Computed values

C14H8Hg2I4S6 in P-1, +1.5% biaxial strain in the (001) plane | rVV10 | theoretical bandgap energy: 1.61 eV
TlCu2InCl6 in R-3 | WC | conduction-band effective mass: 0.45 m_0
CH4N2S in P2_1/c | r²SCAN+D3(BJ) | theoretical minimum direct band gap: 4.765 eV
KSbI4 in C2/m, (100) biaxial strain, ε = +0.75% | GW (G₀W₀@HSE06) | theoretical minimum direct band gap: 2.941 eV
ordered Ge0.5Sn0.5ZrC in I-4m2 | PBEsol | theoretical bandgap energy: 0.00 eV
Ga3Al2P4As in R3m, +0.5% biaxial strain in the (0001) plane | MS1 | mean atomic volume: 21.2 Å³/atom
Ca2SbH in P4/nmm | HSE06 | C33: 118.8 GPa | C44: 25.37 GPa | Poisson's ratio (Hill): 0.203 | longitudinal acoustic velocity (polycrystalline average): 4.900 km/s | transverse elastic wave velocity in the polycrystal: 2.990 km/s | Debye temperature from elastic constants: 345.9 K
MgInSnSb in P4mm | BLYP | mean atomic volume: 29.8 Å³/atom